Simulation summary

compound; case; method; shortest bond from adsorbate Al to surface Ru [Å]; shortest bond from adsorbate Al to surface Al [Å]; shortest bond from adsorbate C to surface Al [Å]; longest Al-C bond length within the adsorbate [Å]; longest C-H bond length within the adsorbate [Å]
Al(CH3)2 adsorbed on Al-terminated RuAl(100) precovered with 1.9 tmm per nm²; 1.07 nm² cell, tmm: trimethylenemethane; rev-vdW-DF2; 2.47; 2.55; 2.32; 2.10; 1.11